crystal	system	method	remark	result
non-crystalline InGaZnO₄ formed by cooling at 3 kelvin per picosecond	O atom (bonded to 2 In and 1 Ga; 2.96 Å from the defect) at an O vacancy holding two H (charge 0; as two H on metals; the missing O was bonded to 2 In and 1 Zn; nearest metals In at 2.0 Å, In at 2.1 Å, Zn at 2.2 Å, Ga at 2.9 Å and Zn at 3.3 Å)	HSE06 on r2SCAN geometries	such values missed their lab check; a learned potential made the glass	¹⁷O NMR quadrupolar coupling parameter C_Q 5.40 MHz
wurtzite AlN with Zr on 6.25% of the cation sites and compensating vacancies on 2.08% of the cation sites	(0001) film at -3% biaxial strain, one quasi-random Al44Zr3N48 cell	DFT (PBEsol)	not checked against measurements	cell length a 3.063 Å; c-axis length 5.072 Å
c-silicon	Cl interstitial, defect charge of +1	r2SCAN + T-matrix	not checked against measurements; rough, as an atom is too loosely held to be harmonic	ν_res for phonon scattering 1.3 THz
dissociation of BF₂Br into BF₂ and Br in the gas phase	-	r2SCAN-D4//ωB97X-D3(BJ)	not checked against measurements	bond strength (BDE, 0 K) 4.33 eV
gas-phase reaction GeH3(NEtMe) → GeH4 + MeN=CHMe	-	transition-state theory on r2SCAN-D4//PBE0-D3(BJ)	not checked against measurements	log10 k_uni (s⁻¹) in the high-pressure limit at 200 °C -18.5; log10 k_uni (s⁻¹) in the high-pressure limit at 300 °C -12.8; log10 k_uni (s⁻¹) in the high-pressure limit at 400 °C -8.9
amorphous 2:1:1 indium-gallium-zinc oxide	O atom (bonded to 2 In and 1 Ga; 1.84 Å from the defect) at an O vacancy holding two H (charge +2; as one H on metal and a hydroxyl; the missing O was bonded to 3 In; nearest metals In at 1.9 Å, In at 2.1 Å, In at 2.3 Å, In at 3.1 Å and Ga at 3.3 Å)	r2SCAN meta-GGA	not checked against measurements; a learned potential made the glass; without the cell's charged background, about 0.2 eV higher per unit of positive charge; with the core hole its sign may differ	O 1s binding energy shift without final-state effects, relative to the O average in the defect-free film 0.12 eV; initial-state contribution to the O 1s binding energy shift, referenced to the same atom with no defect present 0.23 eV
CCCC adsorbed on Al/Ir-terminated IrAl(110)	-	rev-vdW-DF2	-	q_Bader(ads) -1.68 e; adsorption-induced work function change at a coverage of one adsorbate per 1.02 nm² -0.10 eV; ω_max of the adsorbate (harmonic) 1698 1/cm
OH-containing amorphous SiO₂ (OH/Si molar ratio 1/6, cell composition Si₃₆O₇₅H₆)	reaction Si-O + HCl → Si-Cl + H-O of one molecule with one Si-O bond, precursor state, intact molecule beside a representative 1.59 Å bond in a 172° Si–O–Si bridge, target Si bound to 4 O, departing O to 2 Si	r2SCAN+rVV10	the glass is a bond-switching model	distance between the attacked Si and the leaving O 1.59 Å; distance between the attacked Si and the Cl of the molecule 3.28 Å; d(Cl_molecule–H_transferred) 1.29 Å; separation between the departing oxygen and the hydrogen being transferred 3.21 Å
Ru at the coincidence interface of Cu(111) with β-Si3N4(0001)	one solute atom per 0.50 nm², matched at 9:1 surface cells, rotated by 0°, Si3N4 strained by -0.3% and -0.3%	RPBE	the same calculation in r2SCAN missed its lab check; an idealized interface, with no sites tried inside the Si3N4; the conductor would break within itself first; the fracture surfaces are metastable; includes a transfer of charge that parted faces wouldn't have	ΔW_sep per solute atom (Rice-Wang), solute on the Si₃N₄ fracture surface, negative for embrittlement 1.18 eV
P-doped silica glass (PSG, atomic P/Si = 1/8, Si₃₂P₄O₇₄ supercell)	reaction Si-O + HF → Si-F + H-O of one molecule with one Si-O bond, attack on Si bonded to 4 O, cleaving one typical 1.62 Å bond to O that bridges 2 Si at 148°	rev-vdW-DF2 on r2SCAN+rVV10 geometries	not checked against measurements; the glass is a bond-switching model	energy of the pre-reaction complex relative to the gas-phase molecule and the bare glass -0.23 eV
metal-insulator-metal stack (monoclinic HfO₂(010), W(110) electrodes, O excess of 5.6 atoms/nm²)	mean line of the regular W atoms inside the electrode in a stack	r2SCAN ΔSCF	one small model of the interface	W 4f7/2 binding energy relative to the Fermi level, calibrated to one measured line 31.09 eV
loss of H⁻ from gaseous ScH₂⁻ to give ScH	-	ωB97M-V//ωB97X-D3(BJ)	not checked against measurements; spin-contaminated; a ground state's spin is unsure	E_diss at 0 K 2.62 eV